DFT results

[HSE06 hybrid DFT] Te adatom on a freestanding 2H-WSe2 monolayer (remark: not checked against measurements): formation energy when neutral (from solid Te) = 1.61 eV